DFT results

DFT-LDA predicts that a neutral Zn-on-Ag antisite (next to 9 Ag and 3 Au) in Au3Ag7Zn in P3 (33-atom cell, from the pure elements) (remark: doubtful: it includes the strain energy of another functional's geometry) has a formation energy of -0.15 eV.